Relaxed structures from a DFT study of Cr on Zr's site at the prismatic ⟨a⟩ edge dislocation in Zr (P63/mmc)

They can include metastable forms and reference structures, such as a clean host or a free molecule. Learned potentials proposed many of the starting structures, and made any amorphous part.

The defect in the dipole's cell (CrZr647), relaxed in PBEsol with the first 420 atoms held:
648
Lattice="42.8226 0 0 1.4974 33.2304 0 0 0 10.2462" pbc="T T T"
Zr 25.672 1.623 0.001
Zr 35.514 1.585 0.002
Zr 22.397 1.718 0.001
Zr 38.797 1.658 0.001
Zr 19.105 1.843 0.001
Zr 42.098 1.768 0.001
Zr 2.595 1.905 0.001
Zr 5.899 1.98 0.001
Zr 9.207 1.999 0
Zr 12.515 1.992 0
Zr 15.815 1.95 0.001
Zr 27.325 4.314 0.002
Zr 30.59 4.271 0.002
Zr 33.858 4.281 0.002
Zr 37.131 4.336 0.002
Zr 24.057 4.397 0.002
Zr 40.414 4.427 0.001
Zr 20.778 4.509 0.001
Zr 0.894 4.551 0.001
Zr 17.471 4.646 0.001
Zr 4.231 4.682 0.001
Zr 7.544 4.727 0
Zr 10.853 4.735 0
Zr 14.162 4.714 0.001
Zr 28.981 7.032 0.002
Zr 32.212 7.011 0.002
Zr 35.45 7.041 0.002
Zr 25.745 7.098 0.002
Zr 38.702 7.116 0.001
Zr 22.488 7.199 0.002
Zr 41.988 7.227 0.001
Zr 19.185 7.325 0.002
Zr 2.51 7.369 0
Zr 5.886 7.537 -0.001
Zr 15.815 7.493 0.002
Zr 9.193 7.571 0
Zr 12.492 7.559 0
Zr 27.467 9.833 0.002
Zr 30.615 9.784 0.002
Zr 33.768 9.786 0.002
Zr 36.917 9.84 0.002
Zr 24.33 9.92 0.002
Zr 40.05 9.937 0.001
Zr 21.213 10.041 0.002
Zr 43.151 10.082 0
Zr 18.153 10.219 0.001
Zr 3.355 10.304 0
Zr 6.324 10.525 0
Zr 15.158 10.459 0
Zr 9.267 10.57 -0.001
Zr 12.204 10.558 0.001
Zr 22.896 12.801 0.002
Zr 41.447 12.831 0.001
Zr 1.659 13.036 0
Zr 19.847 12.976 0.001
Zr 4.687 13.236 0
Zr 16.818 13.181 0.001
Zr 7.727 13.33 0
Zr 10.751 13.344 0
Zr 13.777 13.309 0.001
Zr 21.46 15.733 0.001
Zr 18.414 15.911 0.001
Zr 3.085 15.954 0
Zr 15.351 16.044 0
Zr 6.154 16.076 0
Zr 9.221 16.135 0
Zr 12.281 16.124 0
Zr 19.999 18.65 0.001
Zr 4.565 18.797 0
Zr 16.923 18.771 0
Zr 7.654 18.88 0
Zr 10.747 18.906 0
Zr 13.839 18.861 0
Zr 18.519 21.497 0
Zr 6.061 21.604 0
Zr 12.302 21.647 0
Zr 15.416 21.59 0
Zr 9.18 21.653 0
Zr 20.145 24.205 0
Zr 4.434 24.31 0.001
Zr 17.028 24.303 0
Zr 7.579 24.374 0
Zr 10.735 24.395 0
Zr 13.888 24.37 0
Zr 2.624 26.989 0.001
Zr 18.805 26.991 0
Zr 5.873 27.066 0.001
Zr 9.109 27.109 0
Zr 12.341 27.111 0
Zr 15.57 27.069 0
Zr 20.538 29.638 0
Zr 4.163 29.723 0.001
Zr 17.263 29.738 0
Zr 7.441 29.791 0
Zr 10.717 29.817 0
Zr 13.992 29.8 0
Zr 41.984 32.232 0.001
Zr 22.217 32.285 0.001
Zr 2.478 32.367 0.001
Zr 18.929 32.405 0.001
Zr 5.774 32.464 0.001
Zr 9.064 32.509 0
Zr 12.359 32.514 0
Zr 15.648 32.483 0.001
Zr 24.01 0.812 2.562
Zr 20.722 0.927 2.562
Zr 40.465 0.885 2.563
Zr 0.959 1.019 2.562
Zr 17.437 1.04 2.562
Zr 4.252 1.104 2.562
Zr 7.548 1.144 2.562
Zr 10.858 1.146 2.562
Zr 14.158 1.115 2.562
Zr 28.945 3.427 2.563
Zr 32.221 3.416 2.563
Zr 35.497 3.45 2.563
Zr 25.674 3.481 2.563
Zr 38.778 3.525 2.563
Zr 22.4 3.577 2.563
Zr 42.074 3.641 2.563
Zr 19.111 3.702 2.562
Zr 2.565 3.772 2.562
Zr 5.868 3.815 2.562
Zr 9.192 3.811 2.562
Zr 12.52 3.81 2.562
Zr 15.829 3.793 2.562
Zr 30.59 6.118 2.563
Zr 33.822 6.127 2.563
Zr 24.126 6.227 2.563
Zr 27.36 6.154 2.563
Zr 37.06 6.177 2.563
Zr 20.871 6.325 2.563
Zr 40.314 6.259 2.563
Zr 0.78 6.364 2.562
Zr 4.149 6.444 2.561
Zr 7.514 6.436 2.561
Zr 10.855 6.436 2.562
Zr 14.204 6.439 2.563
Zr 17.565 6.43 2.563
Zr 32.183 8.837 2.564
Zr 25.886 8.916 2.563
Zr 29.029 8.854 2.564
Zr 35.339 8.866 2.564
Zr 38.481 8.937 2.563
Zr 22.765 9.011 2.563
Zr 41.598 9.038 2.562
Zr 19.672 9.122 2.563
Zr 1.852 9.156 2.561
Zr 7.788 9.242 2.561
Zr 10.742 9.245 2.56
Zr 13.693 9.245 2.559
Zr 4.849 9.253 2.56
Zr 16.643 9.253 2.563
Zr 24.39 11.719 2.563
Zr 39.957 11.738 2.563
Zr 21.299 11.835 2.563
Zr 43.042 11.869 2.562
Zr 3.256 12.031 2.561
Zr 18.245 11.991 2.562
Zr 6.252 12.135 2.561
Zr 9.245 12.12 2.561
Zr 12.247 12.128 2.562
Zr 15.234 12.129 2.562
Zr 22.905 14.56 2.562
Zr 19.847 14.716 2.562
Zr 1.649 14.751 2.562
Zr 4.686 14.91 2.562
Zr 16.806 14.877 2.562
Zr 7.721 14.977 2.562
Zr 10.741 14.984 2.562
Zr 13.764 14.97 2.562
Zr 21.44 17.472 2.562
Zr 18.396 17.64 2.562
Zr 3.083 17.668 2.562
Zr 6.146 17.778 2.561
Zr 9.209 17.829 2.561
Zr 12.265 17.821 2.561
Zr 15.333 17.754 2.562
Zr 20.008 20.408 2.561
Zr 16.929 20.532 2.562
Zr 4.534 20.555 2.562
Zr 7.631 20.631 2.562
Zr 13.832 20.615 2.561
Zr 10.731 20.654 2.562
Zr 18.584 23.295 2.561
Zr 6 23.404 2.562
Zr 12.303 23.443 2.561
Zr 15.45 23.387 2.561
Zr 9.15 23.45 2.561
Zr 20.449 26.014 2.561
Zr 4.234 26.131 2.562
Zr 17.187 26.119 2.561
Zr 7.483 26.199 2.562
Zr 10.718 26.221 2.562
Zr 13.95 26.192 2.561
Zr 22.161 28.705 2.562
Zr 2.528 28.824 2.562
Zr 18.88 28.819 2.561
Zr 5.808 28.908 2.562
Zr 15.611 28.906 2.561
Zr 9.079 28.956 2.562
Zr 12.346 28.957 2.561
Zr 23.836 31.37 2.562
Zr 20.542 31.496 2.562
Zr 43.67 31.486 2.562
Zr 4.143 31.59 2.562
Zr 17.265 31.596 2.562
Zr 7.425 31.656 2.562
Zr 10.708 31.683 2.562
Zr 13.991 31.662 2.562
Zr 25.672 1.623 5.125
Zr 35.515 1.585 5.125
Zr 22.397 1.718 5.124
Zr 38.797 1.658 5.125
Zr 19.105 1.843 5.124
Zr 42.098 1.768 5.124
Zr 2.595 1.905 5.124
Zr 5.899 1.98 5.124
Zr 9.207 1.999 5.123
Zr 12.515 1.992 5.123
Zr 15.815 1.95 5.124
Zr 27.325 4.314 5.125
Zr 30.59 4.271 5.125
Zr 33.857 4.28 5.125
Zr 37.131 4.336 5.125
Zr 24.057 4.397 5.125
Zr 40.414 4.427 5.124
Zr 20.778 4.509 5.124
Zr 0.894 4.551 5.124
Zr 17.471 4.646 5.124
Zr 4.231 4.682 5.124
Zr 7.544 4.728 5.123
Zr 10.853 4.735 5.123
Zr 14.162 4.714 5.124
Zr 28.981 7.032 5.125
Zr 32.212 7.011 5.125
Zr 35.45 7.041 5.125
Zr 25.745 7.098 5.125
Zr 38.702 7.116 5.125
Zr 22.489 7.199 5.125
Zr 41.988 7.227 5.124
Zr 19.185 7.325 5.125
Zr 2.51 7.369 5.123
Zr 5.886 7.537 5.122
Zr 15.815 7.493 5.125
Zr 9.193 7.571 5.123
Zr 12.492 7.559 5.123
Zr 27.467 9.833 5.125
Zr 30.615 9.784 5.125
Zr 33.768 9.786 5.125
Zr 36.917 9.84 5.125
Zr 24.33 9.92 5.125
Zr 40.05 9.937 5.124
Zr 21.213 10.041 5.125
Zr 43.151 10.082 5.123
Zr 18.153 10.219 5.124
Zr 3.355 10.304 5.123
Zr 6.324 10.525 5.123
Zr 15.158 10.459 5.123
Zr 9.267 10.57 5.123
Zr 12.204 10.558 5.124
Zr 22.896 12.801 5.125
Zr 41.447 12.831 5.124
Zr 1.659 13.036 5.123
Zr 19.847 12.975 5.125
Zr 4.687 13.236 5.123
Zr 16.818 13.181 5.124
Zr 7.727 13.33 5.123
Zr 10.75 13.344 5.123
Zr 13.776 13.309 5.124
Zr 21.46 15.733 5.124
Zr 18.414 15.911 5.124
Zr 3.085 15.954 5.123
Zr 15.351 16.044 5.124
Zr 6.154 16.076 5.123
Zr 9.221 16.135 5.123
Zr 12.281 16.124 5.123
Zr 19.999 18.65 5.124
Zr 4.565 18.797 5.123
Zr 16.923 18.771 5.124
Zr 7.654 18.88 5.123
Zr 10.747 18.906 5.123
Zr 13.839 18.861 5.123
Zr 18.519 21.497 5.123
Zr 6.061 21.604 5.123
Zr 12.302 21.647 5.123
Zr 15.416 21.59 5.123
Zr 9.18 21.653 5.123
Zr 20.145 24.205 5.123
Zr 4.434 24.31 5.124
Zr 17.028 24.303 5.123
Zr 7.579 24.374 5.123
Zr 10.735 24.395 5.123
Zr 13.888 24.37 5.123
Zr 2.624 26.989 5.124
Zr 18.805 26.991 5.123
Zr 5.873 27.066 5.124
Zr 9.109 27.109 5.123
Zr 12.341 27.111 5.123
Zr 15.57 27.069 5.123
Zr 20.538 29.638 5.123
Zr 4.163 29.723 5.124
Zr 17.263 29.738 5.123
Zr 7.441 29.791 5.123
Zr 10.717 29.817 5.123
Zr 13.992 29.8 5.123
Zr 41.984 32.232 5.124
Zr 22.217 32.285 5.124
Zr 2.478 32.367 5.124
Zr 18.929 32.405 5.124
Zr 5.774 32.464 5.124
Zr 9.064 32.509 5.124
Zr 12.359 32.514 5.123
Zr 15.648 32.483 5.124
Zr 24.01 0.812 7.685
Zr 20.722 0.927 7.685
Zr 40.465 0.885 7.686
Zr 0.959 1.019 7.685
Zr 17.437 1.04 7.685
Zr 4.252 1.104 7.685
Zr 7.547 1.144 7.685
Zr 10.857 1.146 7.685
Zr 14.158 1.115 7.685
Zr 28.945 3.427 7.686
Zr 32.221 3.416 7.686
Zr 35.497 3.45 7.686
Zr 25.674 3.481 7.686
Zr 38.778 3.526 7.686
Zr 22.4 3.577 7.686
Zr 42.074 3.641 7.686
Zr 19.111 3.702 7.685
Zr 2.565 3.772 7.686
Zr 5.868 3.815 7.685
Zr 9.192 3.811 7.685
Zr 12.52 3.81 7.685
Zr 15.829 3.793 7.685
Zr 30.59 6.118 7.686
Zr 33.822 6.127 7.686
Zr 24.126 6.227 7.686
Zr 27.36 6.154 7.686
Zr 37.06 6.177 7.686
Zr 20.871 6.325 7.686
Zr 40.314 6.259 7.686
Zr 0.78 6.364 7.685
Zr 4.149 6.444 7.684
Zr 7.513 6.436 7.684
Zr 10.855 6.436 7.685
Zr 14.203 6.439 7.686
Zr 17.565 6.43 7.686
Zr 32.183 8.837 7.687
Zr 25.886 8.916 7.686
Zr 29.029 8.854 7.687
Zr 35.339 8.866 7.687
Zr 38.481 8.937 7.686
Zr 22.765 9.011 7.686
Zr 41.598 9.038 7.685
Zr 19.672 9.122 7.686
Zr 1.852 9.156 7.684
Zr 7.788 9.242 7.684
Zr 10.742 9.245 7.683
Zr 13.693 9.245 7.682
Zr 4.849 9.253 7.683
Zr 16.643 9.253 7.686
Zr 24.39 11.719 7.686
Zr 39.957 11.738 7.686
Zr 21.299 11.835 7.686
Zr 43.042 11.869 7.685
Zr 3.256 12.031 7.684
Zr 18.245 11.991 7.685
Zr 6.252 12.135 7.684
Zr 9.245 12.12 7.684
Zr 12.247 12.129 7.685
Zr 15.234 12.129 7.685
Zr 22.905 14.56 7.686
Zr 19.847 14.716 7.685
Zr 1.649 14.751 7.685
Zr 4.686 14.91 7.685
Zr 16.806 14.877 7.685
Zr 7.721 14.977 7.685
Zr 10.741 14.984 7.685
Zr 13.764 14.969 7.685
Zr 21.44 17.472 7.685
Zr 18.396 17.64 7.685
Zr 3.083 17.668 7.685
Zr 6.146 17.778 7.684
Zr 9.209 17.829 7.684
Zr 12.265 17.821 7.684
Zr 15.333 17.754 7.685
Zr 20.008 20.408 7.684
Zr 16.929 20.532 7.684
Zr 4.534 20.555 7.685
Zr 7.631 20.631 7.685
Zr 13.832 20.615 7.684
Zr 10.731 20.654 7.685
Zr 18.584 23.295 7.684
Zr 6 23.404 7.685
Zr 12.303 23.443 7.684
Zr 15.45 23.387 7.684
Zr 9.15 23.45 7.684
Zr 20.449 26.014 7.684
Zr 4.234 26.131 7.685
Zr 17.187 26.119 7.684
Zr 7.483 26.199 7.685
Zr 10.719 26.221 7.684
Zr 13.95 26.192 7.684
Zr 22.161 28.705 7.685
Zr 2.528 28.824 7.685
Zr 18.88 28.819 7.685
Zr 5.808 28.908 7.685
Zr 15.611 28.906 7.684
Zr 9.079 28.956 7.684
Zr 12.346 28.957 7.685
Zr 23.836 31.37 7.685
Zr 20.542 31.496 7.685
Zr 43.67 31.486 7.686
Zr 4.143 31.59 7.685
Zr 17.265 31.596 7.685
Zr 7.425 31.656 7.685
Zr 10.708 31.683 7.685
Zr 13.991 31.662 7.685
Zr 32.234 1.546 -0.001
Zr 28.95 1.558 0.003
Zr 29.078 12.615 0.001
Zr 32.176 12.572 0.001
Zr 35.278 12.606 0
Zr 25.981 12.691 0.001
Zr 38.375 12.69 0.002
Zr 30.649 15.414 0
Zr 27.578 15.477 0.002
Zr 36.762 15.455 -0.001
Zr 24.508 15.574 0.002
Zr 39.823 15.584 0.004
Zr 42.862 15.775 0.004
Zr 26.105 18.34 0.003
Zr 29.163 18.267 0.006
Zr 32.188 18.264 0.004
Zr 38.222 18.323 0.024
Zr 23.057 18.491 0
Zr 41.255 18.512 0
Zr 36.67 21.045 0.032
Zr 30.701 21.125 0.009
Zr 21.611 21.376 0.001
Zr 42.691 21.391 0.001
Zr 2.957 21.515 0.003
Zr 26.278 23.957 0.009
Zr 29.234 24.001 0.005
Zr 23.246 24.092 -0.001
Zr 40.979 24.101 0.024
Zr 1.279 24.214 0
Zr 25.367 26.784 0.001
Zr 32.095 26.766 0.007
Zr 35.414 26.753 0.035
Zr 22.061 26.89 0.001
Zr 42.164 26.878 0.015
Zr 27.104 29.434 0.002
Zr 30.436 29.4 0.014
Zr 37.078 29.384 0.008
Zr 23.826 29.512 -0.001
Zr 43.695 29.612 0.002
Zr 28.788 32.097 0.002
Zr 32.091 32.076 0
Zr 35.399 32.082 0.002
Zr 38.682 32.128 0.001
Zr 25.5 32.181 0.002
Zr 37.931 23.937 0.09
Zr 32.202 23.952 0.141
Zr 33.734 21.217 0.18
Zr 27.293 0.738 2.563
Zr 30.59 0.712 2.563
Zr 33.875 0.722 2.563
Zr 37.162 0.775 2.563
Zr 27.494 11.635 2.563
Zr 30.607 11.581 2.563
Zr 33.733 11.583 2.563
Zr 36.85 11.643 2.563
Zr 32.16 14.319 2.562
Zr 29.071 14.374 2.563
Zr 35.254 14.36 2.562
Zr 25.988 14.456 2.563
Zr 38.342 14.455 2.563
Zr 41.419 14.586 2.562
Zr 30.64 17.113 2.563
Zr 33.68 17.081 2.562
Zr 27.569 17.196 2.563
Zr 36.746 17.165 2.562
Zr 24.496 17.308 2.562
Zr 39.821 17.328 2.562
Zr 42.86 17.518 2.562
Zr 29.146 19.946 2.563
Zr 32.151 19.939 2.561
Zr 35.189 19.855 2.561
Zr 26.104 20.046 2.562
Zr 38.196 20.101 2.562
Zr 23.066 20.231 2.561
Zr 41.198 20.273 2.563
Zr 1.439 20.436 2.562
Cr 33.286 22.626 2.553
Zr 30.764 22.71 2.571
Zr 27.78 22.756 2.563
Zr 35.907 22.784 2.56
Zr 39.353 22.95 2.563
Zr 24.762 22.987 2.561
Zr 21.703 23.17 2.561
Zr 42.5 23.181 2.563
Zr 2.831 23.317 2.562
Zr 33.734 25.456 2.565
Zr 27.127 25.725 2.561
Zr 30.414 25.72 2.562
Zr 37.099 25.778 2.563
Zr 23.754 25.888 2.561
Zr 40.411 25.889 2.563
Zr 43.775 26.022 2.563
Zr 28.77 28.524 2.563
Zr 32.133 28.473 2.562
Zr 35.368 28.492 2.563
Zr 25.466 28.57 2.562
Zr 38.728 28.562 2.563
Zr 42.052 28.714 2.563
Zr 30.441 31.235 2.563
Zr 33.738 31.22 2.563
Zr 37.035 31.246 2.563
Zr 27.123 31.276 2.562
Zr 40.346 31.346 2.562
Zr 33.728 21.226 4.929
Zr 37.933 23.937 5.039
Zr 32.194 23.96 5.008
Zr 32.234 1.547 5.127
Zr 28.95 1.558 5.123
Zr 29.078 12.615 5.125
Zr 32.175 12.572 5.124
Zr 35.277 12.606 5.125
Zr 25.981 12.69 5.125
Zr 38.375 12.691 5.124
Zr 30.649 15.414 5.126
Zr 33.691 15.394 5.128
Zr 27.578 15.477 5.124
Zr 36.762 15.455 5.125
Zr 24.508 15.573 5.123
Zr 39.822 15.584 5.122
Zr 42.861 15.775 5.121
Zr 35.179 18.215 5.126
Zr 26.105 18.339 5.123
Zr 29.162 18.266 5.12
Zr 32.189 18.265 5.119
Zr 38.221 18.324 5.1
Zr 23.057 18.491 5.125
Zr 41.255 18.513 5.124
Zr 1.489 18.679 5.128
Zr 36.667 21.048 5.09
Zr 27.692 21.088 5.134
Zr 30.701 21.119 5.124
Zr 24.666 21.218 5.127
Zr 21.611 21.375 5.122
Zr 42.691 21.391 5.125
Zr 2.957 21.515 5.122
Zr 26.277 23.956 5.116
Zr 29.23 24 5.124
Zr 23.246 24.092 5.124
Zr 40.98 24.101 5.103
Zr 1.279 24.214 5.126
Zr 25.367 26.784 5.123
Zr 28.719 26.798 5.128
Zr 32.097 26.769 5.116
Zr 35.415 26.755 5.093
Zr 38.823 26.752 5.141
Zr 22.061 26.89 5.122
Zr 42.164 26.878 5.111
Zr 27.104 29.434 5.123
Zr 30.435 29.401 5.112
Zr 33.762 29.407 5.138
Zr 37.08 29.385 5.118
Zr 23.826 29.511 5.125
Zr 40.38 29.469 5.128
Zr 43.695 29.612 5.123
Zr 28.787 32.097 5.124
Zr 32.091 32.076 5.126
Zr 35.399 32.083 5.124
Zr 38.683 32.128 5.125
Zr 25.499 32.181 5.123
Zr 39.645 21.233 5.157
Zr 35.089 23.985 5.331
Zr 27.293 0.737 7.686
Zr 30.582 0.712 7.686
Zr 33.883 0.72 7.686
Zr 37.164 0.775 7.686
Zr 27.494 11.635 7.686
Zr 30.607 11.579 7.686
Zr 33.732 11.582 7.686
Zr 36.85 11.642 7.686
Zr 32.157 14.315 7.686
Zr 29.069 14.374 7.686
Zr 35.258 14.365 7.686
Zr 25.986 14.457 7.686
Zr 38.347 14.452 7.686
Zr 41.423 14.58 7.686
Zr 30.635 17.12 7.686
Zr 33.677 17.115 7.685
Zr 27.571 17.195 7.686
Zr 36.758 17.175 7.685
Zr 24.498 17.305 7.686
Zr 39.817 17.303 7.685
Zr 42.86 17.499 7.685
Zr 29.175 19.924 7.687
Zr 32.202 19.925 7.685
Zr 35.155 19.884 7.683
Zr 26.105 20.037 7.685
Zr 38.203 19.993 7.684
Zr 23.065 20.234 7.684
Zr 41.239 20.255 7.686
Zr 1.454 20.447 7.685
Zr 33.604 22.632 7.68
Zr 36.595 22.635 7.684
Zr 30.701 22.699 7.689
Zr 27.764 22.76 7.687
Zr 24.77 22.995 7.685
Zr 39.463 23.067 7.687
Zr 21.704 23.168 7.684
Zr 42.518 23.193 7.687
Zr 2.843 23.315 7.686
Zr 27.124 25.717 7.684
Zr 30.415 25.704 7.684
Zr 33.707 25.697 7.686
Zr 37.049 25.654 7.687
Zr 23.747 25.891 7.684
Zr 40.517 25.912 7.686
Zr 43.793 26.036 7.686
Zr 28.769 28.53 7.686
Zr 32.073 28.49 7.686
Zr 35.421 28.486 7.686
Zr 25.472 28.565 7.685
Zr 38.724 28.555 7.686
Zr 42.063 28.708 7.686
Zr 30.428 31.228 7.686
Zr 33.744 31.233 7.686
Zr 37.043 31.239 7.686
Zr 27.118 31.277 7.686
Zr 40.349 31.346 7.686
Zr 35.088 23.982 10.035
Zr 33.691 15.394 10.242
Zr 35.18 18.216 10.243
Zr 1.489 18.679 10.243
Zr 27.693 21.088 10.238
Zr 24.667 21.218 10.243
Zr 39.647 21.232 10.215
Zr 28.719 26.798 10.242
Zr 38.823 26.751 10.232
Zr 33.761 29.405 10.234
Zr 40.38 29.469 10.244
